ωB97X-D3(BJ) run on gaseous SnMe2(OH), name: hydroxodimethyltin finished: shortest Sn-C distance (center to ligand) = 2.146 Å, longest Sn-C distance (center to ligand) = 2.160 Å, Sn-O distance = 1.987 Å, C-Sn-C angle = 111 degrees, smallest C-Sn-O angle = 100 degrees, largest C-Sn-O angle = 106 degrees
ωB97X-D3(BJ) run on gaseous SnMe3(OiPr)⁻, doublet, anion of: isopropoxotrimethyltin (remark: the ion is at best metastable) finished: shortest Sn-C distance (center to ligand) = 2.173 Å, longest Sn-C distance (center to ligand) = 2.279 Å, Sn-O distance = 2.176 Å, smallest C-Sn-C angle = 96 degrees, largest C-Sn-C angle = 104 degrees, smallest C-Sn-O angle = 89 degrees
ωB97X-D3(BJ) run on gaseous Sn(allyl)2⁺, doublet, rearranged, cation of: bis(allyl)tin finished: shortest Sn-C distance = 2.314 Å
ωB97X-D3(BJ) run on gaseous Sn(allyl)Me3, name: (allyl)trimethyltin finished: shortest Sn-C distance (center to ligand) = 2.134 Å, longest Sn-C distance (center to ligand) = 3.844 Å, smallest C-Sn-C angle = 110 degrees, largest C-Sn-C angle = 111 degrees, smallest C-Sn-allyl angle = 90 degrees, largest C-Sn-allyl angle = 135 degrees
ωB97X-D3(BJ) run on gaseous SnMe3(CF3), name: trimethyl(trifluoromethyl)tin finished: shortest Sn-C distance (center to ligand) = 2.124 Å, longest Sn-C distance (center to ligand) = 2.199 Å, smallest C-Sn-C angle = 105 degrees, largest C-Sn-C angle = 113 degrees
ωB97X-D3(BJ) run on gaseous SnMe3(OH)⁺, doublet, cation of: hydroxotrimethyltin finished: shortest Sn-C distance (center to ligand) = 2.099 Å, longest Sn-C distance (center to ligand) = 2.491 Å, Sn-O distance = 1.925 Å, smallest C-Sn-C angle = 97 degrees, largest C-Sn-C angle = 133 degrees, smallest C-Sn-O angle = 93 degrees
ωB97X-D3(BJ) run on gaseous SnMe3(tBu), name: (tert-butyl)trimethyltin finished: shortest Sn-C distance (center to ligand) = 2.137 Å, longest Sn-C distance (center to ligand) = 2.154 Å, smallest C-Sn-C angle = 109 degrees, largest C-Sn-C angle = 110 degrees
PBE0-D3(BJ) run on gaseous Sn(allyl)Cl3 finished: shortest Sn-C distance (centre to ligand) = 2.147 Å, longest Sn-C distance (centre to ligand) = 3.881 Å, Sn-Cl distance (centre to ligand) = 2.314 Å, intrinsic atomic orbital charge on the central Sn = 1.27 e, Bader charge on the central Sn = 1.90 e